Simulation summary

At the r²SCAN+rVV10 level, orthorhombic HgSe (Pnma, No. 62) shows a lightest principal electron mass of 0.17 m_e, a m*<sub>e</sub> along the heaviest axis of 0.93 m_e, an energy of the next band above the CBM at the same k-point, relative to the CBM of 0.29 eV, a smallest vertical gap to the next band up among states near the conduction band edge of 0.00 eV, a splitting between the spin-up and spin-down conduction band minima of 0.00 eV and a minimum eigenvalue of the hole effective-mass tensor of 0.33 m_e. In the lab, HgSe (F-43m) shows an electron mass of 0.03 m_e (density-of-states). In the lab, HgSe (zinc blende, F-43m) shows a hole mass of 0.78 m_e (single value).

According to r²SCAN+rVV10, trigonal Lu<sub>2</sub>ZnS<sub>4</sub> (P3m1, No. 156) has a heat of formation of -1.92 eV/atom.